S interstitial migration in dimolybdenum carbide (Pbcn) (in its equilibrium configuration S kicks out a host C atom and occupies its site) was studied in PBEsol on rescaled r2SCAN geometries (remark: not checked against measurements; the lowest interstitial has a host atom off its site, which may take a high barrier to reach; in the undisturbed crystal it would dissolve less, bind to vacancies more strongly and perhaps move faster; reaching this path from the most stable site may cost more), where its migration barrier for diffusion along [001] (without zero-point energy) equals 1.29 eV and its migration barrier for diffusion along [001] (with zero-point energy from r2SCAN) equals 1.27 eV.